Computed values

Q: What does r2SCAN give for a sheet of InSe?
A: The unit-cell edge length a is 4.036 Å, the average nearest-neighbor distance is 2.651 Å, the height difference Δz between the highest and lowest atoms is 5.327 Å and the Se–neighbour distance averaged over the 3 closest atoms is 2.652 Å.

Q: What does PBEsol give for an Al atom occupying a Zn lattice site in tetragonal K$_2$NaZnF$_6$ (I4/m) (site fraction 1/4)?
A: The unit-cell edge length a is 5.824 Å, the cell length c is 8.276 Å, the ⟨d$_{NN}$⟩ (dopant site, 6-fold coordination) is 1.825 Å and the change in average atomic volume is -1.494 %.

Task: estimate the HSE06 result for monoclinic Al$_5$As$_2$Sb$_3$ (Cm).
Answer: unit-cell edge length a 13.98 Å, b 4.225 Å, cell length c 10.35 Å, calculated density 4.055 g/cm3, average nearest-neighbor distance 2.547 Å and lattice angle β of the conventional cell 119.5 deg

Task: estimate the HSE06 result for trigonal BaBPO$_5$ (P3$_1$21).
Answer: unit-cell edge length a 7.134 Å and cell length c 6.991 Å
Experiment gives BaBPO5 (P3121) a = 7.109, c = 6.99 Å (hexagonal).

Q: What does r2SCAN give for RhPt2Cu8 (C2/m)?
A: The unit-cell edge length a is 13.17 Å, the b is 3.747 Å and the cell length c is 5.761 Å.

Task: estimate the r2SCAN result for a Sn atom occupying an Al lattice site in B3 AlAs (6.25% Sn substitution).
Answer: unit-cell edge length a 5.710 Å, ⟨d$_{NN}$⟩ (dopant site, 4-fold coordination) 2.672 Å and change in average atomic volume 1.796 %

Task: estimate the r2SCAN result for a Co atom occupying a Rh lattice site (site 2 of 2) in monoclinic NbRh (P2/m) (site fraction 1/12).
Answer: unit-cell edge length a 4.851 Å, b 2.831 Å, cell length c 7.016 Å, ⟨d$_{NN}$⟩ (dopant site, 12-fold coordination) 2.754 Å and change in average atomic volume -0.743 %

Task: estimate the r2SCAN result for Se substituting for Si in ZrSiO4 (I41/amd) (1 in 6).
Answer: unit-cell edge length a 6.629 Å, cell length c 6.058 Å, ⟨d$_{NN}$⟩ (dopant site, 4-fold coordination) 1.817 Å and change in average atomic volume 1.157 %